DFT results

Si(111), with one H on each top Si atom, etch step (*Si)2SiI2 + I2(g) → (*Si)SiI3 + *SiI (I2 breaking the Si-Si back bond; once the site has reacted with 1 HI), 1.15 nm² cell
functional: r²SCAN+rVV10
remark: not checked against measurements; a ligand bridges two atoms, which the equation doesn't show; other bonds change too
product energy relative to the separated reactants: 1.23 eV

reaction Mo((CH3)3CN)(N(CH3)2)2* → Mo((CH3)3CN)(N(CH3)2)* + N(CH3)2* on Mo/N-terminated β-Mo2N(001)
functional: rev-vdW-DF2
remark: this method puts whole depositions too far uphill; the program warned about an electronic state
ΔE_r (each adsorbed species calculated separately): -0.07 eV

otherwise clean germanium (001)-(2×1) surface, reaction SiHCl2* → SiHCl* + Cl* (decomposition of an adsorbed fragment; the group's Cl moves to a surface Ge atom that is three or more bonds from its site, and its Si atom bonds to a surface Ge atom that is two bonds from its site) at the two atoms of one dimer (Ge-SiHCl2 and Ge-H), cell cross-section 2.56 nm² parallel to the surface
functional: RPBE//r²SCAN+rVV10
remark: not checked against measurements; the reference surface relaxed to a lower form
E_rxn to the product, at the best site located: 0.02 eV

the reaction WF6* + AlH2* → WF5* + AlH2F* on W(110)
functional: optB88-vdW//rev-vdW-DF2
remark: this method puts whole depositions too far uphill; an adsorbed state has a lower form, perhaps behind a barrier
ΔE_r (each adsorbed species calculated separately): -2.83 eV

m-HfO2(-111) fluorinated to 18.3 F per nm², ligand transfer F* + Al(CH3)3 → CH3* + AlF(CH3)2, which hands CH3 to a top Hf atom (originally bonded to 5 F and 3 O; already with 1 CH3 in place of as many F), simulation cell with a 1.31 nm² cross-section parallel to the surface
functional: RPBE//r²SCAN+rVV10
remark: not checked against measurements; a surface atom is also pulled from its site; the product has a lower form; the starting surface has a lower form; the surface is metastable, as it has a lower form
E_rxn, isolated reactants to isolated products: -0.46 eV
energy change on desorption of the gaseous product: 0.84 eV

reaction SiH2C(CH3)(NCH3)2* → Me-amd* + SiH2* on Ni/Si-terminated NiSi(010) (axes b < a < c), Me-amd: N,N'-dimethylacetamidinate
functional: RPBE//rev-vdW-DF2
remark: not checked against measurements
ΔE_r (each adsorbed species calculated separately): -1.24 eV

reaction Ta(NH2)Cp2* → Ta(NH2)(Cp)* + (Cp)* on N-terminated ε-TaN(10-11)
functional: RPBE//rev-vdW-DF2
remark: this method puts whole depositions too far uphill
ΔE_r (each adsorbed species calculated separately): -0.71 eV

dissociation of adsorbed SiH3Cl into adsorbed SiH2Cl and H on the Br-covered, Si-terminated Mo3Si(110) surface (7.4 Br nm⁻²), 1.35 nm² of surface per periodic cell
functional: RPBE//rev-vdW-DF2
remark: not checked against measurements
ΔE_r (each adsorbed species calculated separately): 1.28 eV

SiH3Cl(ads) → SiH3(ads) + Cl(ads) on Si-terminated CoSi2(111), iPr-amd-precovered at 1.3 nm⁻², 1.49 nm² cell, iPr-amd: N,N'-diisopropylacetamidinate
functional: r²SCAN+rVV10//rev-vdW-DF2
remark: not checked against measurements
ΔE_r (each adsorbed species calculated separately): -0.93 eV

elementary step BH3(ad) → BH2(ad) + H(ad) on acac-modified Ir(111) (ligand density 1.9 nm⁻²), 1.61 nm² cell, acac: acetylacetonate
functional: r²SCAN+rVV10//rev-vdW-DF2
remark: not checked against measurements
ΔE_r (each adsorbed species calculated separately): 0.00 eV

the reaction Ti(CH3)2Cp2* → Ti(cyclo[CCHCHCHCH])(CH3)2(Cp)* + H* on N/Ti-terminated TiN(100)
functional: RPBE//rev-vdW-DF2
remark: this method puts whole depositions too far uphill
ΔE_r (each adsorbed species calculated separately): 1.71 eV

clean monoclinic ZrO2(001) surface, etch step F2(g) → 2 F (each on 2 Zr), with the surface's Zr-O and O-O formed, and Zr-O parted (F2 breaking its F-F bond), simulation cell with a 1.07 nm² cross-section parallel to the surface
functional: ωB97M-V//r²SCAN+rVV10
remark: not checked against measurements; other bonds change too; the surface is metastable, as it has a lower form
reaction energy relative to the separated reactants: -6.25 eV